DFT results

DFT-PBEsol gives Ca3Hf2PbO9 [P-3m1] a me* of 0.44 m_e. DFT (r2SCAN) predicts that Ag3Co3SeS5 [No. 8] has a me* of 0.41 m_e.